We ran HSE06+D3 on SbNS2Cl6 (Immm) (at 1 GPa) (remark: without LO-TO splitting) and found that its highest Γ-point phonon frequency is 1591 cm⁻¹.